wurtzite AlN (P63mc), O on N's site next to Sc on Al's site, charge 0, spin 1/2, about C1 symmetry, nucleus: Al with 4 N at 1.87 to 1.90 Å, 5.28 Å from the atom with the most spin by r2SCAN on HSE06 geometries (remark: the isotropic part lacks core polarization) -> isotropic ²⁷Al hyperfine coupling a 31.5 MHz, axial ²⁷Al hyperfine coupling b (A∥ = a + 2b) 1.52 MHz
sapphire (aluminum(III) oxide), Ag on the Al site, charge 0, spin 1, about C3 symmetry, nucleus: Al with 6 O at 1.82 to 1.99 Å, 3.25 Å from the atom with the most spin, mean of 3 alike by PBEsol on HSE06 geometries (remark: the isotropic part lacks core polarization) -> isotropic ²⁷Al hyperfine coupling a -2.12 MHz, axial ²⁷Al hyperfine coupling b (A∥ = a + 2b) 0.39 MHz